Calculated properties

When Ge_Si near the a-SiO₂/a-InGaZnO₄ interface (at a depth of 0.9 Å in amorphous SiO₂ from interface 2, 4-fold coordinated by O) is calculated with DFT-HSE06 (remark: one site in one model; shallow levels aren't counted), the stable charge q between the valence and conduction band edges of a-InGaZnO₄ is 0.00 e.
When C_O near the a-Al₂O₃/a-InGaZnO₄ interface (at a depth of 2.8 Å in amorphous InGaZnO₄ from interface 1) is calculated with DFT-HSE06 (remark: one site in one model; shallow levels aren't counted; includes a wider rearrangement of the stack), the stable charge q between the valence and conduction band edges of a-InGaZnO₄ is 6 e.